Calculated properties

## barium copper silicide BaCu2Si (R-3m)
DFT-r2SCAN results
unit-cell edge length a: 4.167 Å
cell length c: 16.93 Å
density ρ: 5.723 g cm⁻³
average distance from each atom to its closest neighbor: 2.608 Å

## ordered Sc0.25Ga0.5Al0.25N (P3m1), -1.5% biaxial strain in the (0001) plane
DFT-r2SCAN results
unit-cell edge length a: 3.193 Å
cell length c: 10.58 Å
density ρ: 4.753 g cm⁻³
average distance from each atom to its closest neighbor: 1.936 Å
minimum distance from N to its nearest neighbors: 1.874 Å
longest center-to-vertex distance in the N coordination polyhedron: 2.140 Å

## gold aluminum sulfide AuAlS2 (R-3m)
DFT-r2SCAN results
unit-cell edge length a: 3.541 Å
cell length c: 21.43 Å
density ρ: 6.169 g cm⁻³
average distance from each atom to its closest neighbor: 2.327 Å
mean interatomic distance between aluminum and its 6 nearest neighbouring atoms: 2.407 Å

## Mn4CoGa (C2/m)
DFT-PBEsol results
remark: doubtful
unit-cell edge length a: 7.953 Å
unit-cell parameter b: 3.616 Å
cell length c: 4.945 Å
density ρ: 8.674 g cm⁻³
average distance from each atom to its closest neighbor: 2.391 Å
mean interatomic distance between cobalt and its 12 nearest neighbouring atoms: 2.478 Å